We ran HSE on a film with its surfaces parallel to the (100) planes of cesium cadmium arsenide (CsCdAs) (about 9 Å thick (on the ordered crystal's own axes), with P for the outermost As) and found that its calculated minimum vertical band gap is 1.127 eV.